Task: estimate the LAK on r2SCAN geometries result for an O atom (bonded to 2 Ga and 1 Zn; 3.82 Å from the defect) at an O vacancy (charge 0; the missing O was bonded to 2 Ga and 1 Zn; nearest metals Ga at 1.6 Å, Ga at 1.6 Å, Zn at 2.0 Å, Zn at 3.8 Å and In at 3.8 Å) in InGaZnO₄ in the amorphous state (remark: such values missed their lab check; a learned potential made the glass).
Answer: quadrupole coupling C_Q of ¹⁷O 3.82 MHz